crystal & case & functional & average distance between the defect O atom and 2 neighboring C atoms [Å] \\
\hline
diamond (carbon) & O$_{C}$, defect charge -2, Cs symmetry, near-C2v geometry & HSE06 at r²SCAN's lattice & 1.357 \\